{"formula": "SrCaCrNbO6", "sg": "Pc", "xc": "r²SCAN+U", "elastic constant (C11) [GPa]": 302, "elastic constant (C12) [GPa]": 124, "elastic constant (C13) [GPa]": 115, "elastic constant (C22) [GPa]": 299, "elastic constant (C23) [GPa]": 103, "elastic constant (C33) [GPa]": 323}
{"formula": "YZrTaN3", "sg": "P21/m", "xc": "r2SCAN meta-GGA", "elastic constant (C11) [GPa]": 502, "elastic constant (C12) [GPa]": 110, "elastic constant (C13) [GPa]": 131, "elastic constant (C22) [GPa]": 428, "elastic constant (C23) [GPa]": 139, "elastic constant (C33) [GPa]": 497}
{"formula": "C6H10INO2", "sg": "P-1", "xc": "r²SCAN+rVV10", "elastic constant (C24) [GPa]": -1.4, "elastic constant (C25) [GPa]": -0.6, "elastic constant (C26) [GPa]": 0.8, "elastic constant (C34) [GPa]": -2.0, "elastic constant (C35) [GPa]": 2.7, "elastic constant (C36) [GPa]": -0.4}
{"formula": "C3H16N6O2S3", "sg": "C2/c", "xc": "r²SCAN+rVV10", "elastic constant (C44) [GPa]": 5.6, "elastic constant (C55) [GPa]": 9.5, "elastic constant (C66) [GPa]": 11.6, "elastic constant (C15) [GPa]": 9.5, "elastic constant (C25) [GPa]": -0.1, "elastic constant (C35) [GPa]": -0.2}
{"formula": "Tm4(Te4O10)(SO4)4", "sg": "P-1", "xc": "r2SCAN meta-GGA", "elastic constant (C45) [GPa]": -1.0, "elastic constant (C46) [GPa]": -0.5, "elastic constant (C56) [GPa]": 0.0}
{"formula": "CaY2PtO6", "sg": "P21/c", "xc": "r2SCAN meta-GGA", "elastic constant (C46) [GPa]": 3.1}
{"formula": "GdHg", "sg": "Pm-3m", "xc": "r2SCAN meta-GGA", "elastic constant (C11) [GPa]": 88.9, "elastic constant (C12) [GPa]": 57.8, "elastic constant (C44) [GPa]": 34.9}
{"formula": "CeAsO3", "sg": "P21/m", "xc": "r²SCAN+U", "elastic constant (C46) [GPa]": 3.4}
{"formula": "Ag3VSe4", "sg": "P-43m", "xc": "r²SCAN+rVV10", "elastic constant (C11) [GPa]": 45.0, "elastic constant (C12) [GPa]": 13.6, "elastic constant (C44) [GPa]": 4.5}
{"formula": "Sc12TiAl3", "sg": "P4/mmm", "xc": "r2SCAN meta-GGA", "elastic constant (C11) [GPa]": 99.2, "elastic constant (C12) [GPa]": 43.6, "elastic constant (C13) [GPa]": 46.2, "elastic constant (C33) [GPa]": 102, "elastic constant (C44) [GPa]": 50.8, "elastic constant (C66) [GPa]": 51.2}
{"formula": "Sc6O5N", "sg": "C2/m", "xc": "r2SCAN meta-GGA", "elastic constant (C44) [GPa]": 143, "elastic constant (C55) [GPa]": 141, "elastic constant (C66) [GPa]": 122, "elastic constant (C15) [GPa]": -26.6, "elastic constant (C25) [GPa]": 25.7, "elastic constant (C35) [GPa]": 0.7}
{"formula": "SrBiMn2O6", "sg": "Cm", "xc": "r²SCAN+U", "elastic constant (C11) [GPa]": 200, "elastic constant (C12) [GPa]": 101, "elastic constant (C13) [GPa]": 103, "elastic constant (C22) [GPa]": 233, "elastic constant (C23) [GPa]": 111, "elastic constant (C33) [GPa]": 228}